DFT results

* monoclinic HfO2 (P21/c), Sn on Hf's site, in its lowest form at each charge: DD-r2SCAN (remark: not checked against measurements) minimum principal component of the elastic dipole tensor for q = 0 (positive = expansive) -3.0 eV, intermediate eigenvalue of the elastic dipole tensor in charge state 0 (positive for lattice expansion) -0.5 eV, P1 in the 0 charge state (elastic dipole principal values ordered P1 ≥ P2 ≥ P3, positive for dilatation of the crystal) 2.0 eV